Simulation summary

Si-I, (Se_Si + Au_Si) complex, overall spin moment 2 μB when the defect charge is +1, 1 μB when it is 0 by DD-r2SCAN + one-dimensional multiphonon theory with HSE06 coupling (remark: the spin is unsure; from an extrapolated curve; other routes probably dominate; such values missed their lab check badly, and real capture can be far faster) → electron-capture cross section of the +1 charge state at 300 K, direct multiphonon process 9.8e-22 cm²